## lithium magnesium titanium boride (LiMg3Ti2B12) (#183), spin-orbit: if heavy
r²SCAN with the coupling to phonons results
Sommerfeld constant from r2SCAN with any spin-orbit coupling correction included: 9.34 mJ/(mol K²)